Simulation summary

[DD-PBE0 on HSE06 geometries] 4H-SiC, nearest-neighbor O_C–V_Si pair, 4H host, C-sublattice h site and Si-sublattice k site, -1 charge state, spin-1/2, near-C1 symmetry: net spin on all the C atoms = 0.94 electrons, net spin on all the O atoms = 0.00 electrons, net spin on all the Si atoms = 0.06 electrons